First-principles data

TiBi2PbO6 (R3) | r²SCAN | electron effective mass 0.93 m0
Li4Cs2Br5Cl (I-42m) | HISS+SOC | electron effective mass 0.37 m0
Hg4Zn2Se3S3 (P1) | HSE06 | electron effective mass 0.08 m0
Li2SnPbBr6 (Pm) | GAM | electron effective mass 0.57 m0
BeZn3SeTe3 (Cm) | r²SCAN | electron effective mass 0.19 m0
GaRbSbH (P3m1) | WC | electron effective mass 0.06 m0
InZn2LiO4 (I-42m) | r²SCAN | electron effective mass 0.26 m0
AuRb2Cl (R3m) | r²SCAN | electron effective mass 0.45 m0